We ran r2SCAN+U on Sr2BiVO6 (space group Cmc2_1, no. 36) and found that its static relative permittivity is 11.6.